1T-SnSe2, -3% strain applied along the [1-100] axis
functional: PBE+D3(BJ)
calculated E_gap: 0.20 eV
measured: unstrained SnSe2 (trigonal, P-3m1): band gap 0.97 eV

MgSn5O6 in Cm, no. 8
functional: HSE06@PBE
calculated E_gap: 1.25 eV

PtCuAl3 in P3m1, no. 156
functional: EAM (force field)
remark: doubtful: it relaxed to a cell whose proportions differ from the given one's by over 8%
modulus of rigidity (Hill average): 12.62 GPa
Young's modulus E in the Hill approximation: 36.11 GPa
single-crystal elastic constant C11: 108.7 GPa
single-crystal elastic constant C12: 99.81 GPa
single-crystal elastic constant C13: 59.97 GPa
single-crystal elastic constant C33: 129.9 GPa

Al4SbAs3 in P-43m, no. 215, -1.5% strain applied along the [001] axis
functional: HSE06
calculated E_g (direct): 1.342 eV

SiGe in P3m1, no. 156, -2% strain applied along the [0001] axis
functional: PBEsol
volume per atom: 21.2 Å³/atom

zincblende SnC in F-43m, no. 216, +1.6% [110] uniaxial strain, lateral dimensions fixed
functional: PBEsol
E_strained − E_unstrained: 3.140 meV/atom
uniaxial stress σ (positive in tension): 4.183 GPa

Ba2SrTi3O9 in Amm2, +0.8% biaxial strain in the (001) plane
functional: PBEsol
remark: doubtful
directionally averaged hole effective mass (harmonic mean): 1.219 m_e

SrZrO3 in P4mm
functional: PBE
calculated E_gap: 3.35 eV